Computed values

1. Cr<sub>4</sub>La<sub>2</sub>Dy<sub>17</sub> in I-42m: DFT-PBE E<sub>form</sub> 0.25 eV atom⁻¹
2. Ge<sub>5</sub>C<sub>7</sub> in Pmm2: PET-OMAD-S (machine-learned potential) E<sub>form</sub> 0.78 eV atom⁻¹
3. SnS2 in Pa-3: DFT (LDA) (remark: doubtful: it includes the strain energy of another functional's geometry) E<sub>form</sub> -0.32 eV atom⁻¹; vs expt.: SnS2 (P-3m1): formation enthalpy = -153.6 kJ/mol (298 K)
4. W<sub>3</sub>Gd<sub>2</sub>Sr<sub>6</sub>O<sub>18</sub> in R-3m: PBE+U E<sub>form</sub> -3.04 eV atom⁻¹
5. Al<sub>4</sub>GaInSb<sub>6</sub> in P3m1: PET-OMat-S (machine-learned potential) E<sub>form</sub> -0.13 eV atom⁻¹
6. Au<sub>3</sub>Be<sub>4</sub>Mg in R3: SCAN (remark: doubtful: it includes the strain energy of another functional's geometry) E<sub>form</sub> -0.31 eV atom⁻¹
7. Nb<sub>2</sub>TaHfN<sub>4</sub> in P3m1, P3m1 order with 10% unlike pairs: DFT-PBEsol (remark: doubtful: it includes the strain energy of another functional's geometry) E<sub>form</sub> -1.68 eV atom⁻¹
8. GaSb<sub>4</sub>As<sub>5</sub> in Cm: DFT-r2SCAN E<sub>form</sub> -0.05 eV atom⁻¹